DFT results

At the HSE06 with spin–orbit coupling level, hole transport in BaPtF (R-3m) shows a highest power factor over relaxation time (300 K) of 50 ×10¹⁰ W/(m K² s), a highest power factor over relaxation time (600 K) of 81 ×10¹⁰ W/(m K² s) and a highest power factor over relaxation time (900 K) of 95 ×10¹⁰ W/(m K² s).
At the DFT (r2SCAN) level, CsMoO3(IO3) (Pna21) (remark: signs depend on the cell's orientation) shows an ions' part of the Pockels coefficient (r33) of 31.8 pm/V, an ions' part of the Pockels coefficient (r42) of 2.99 pm/V, an ions' part of the Pockels coefficient (r23) of 1.67 pm/V, an ions' part of the Pockels coefficient (r51) of 2.00 pm/V and an ions' part of the Pockels coefficient (r13) of 0.28 pm/V.